Computed values

According to r2SCAN meta-GGA, rhombohedral LiScPb2O6 (R3) has a mean electron mass of 0.42 m_e.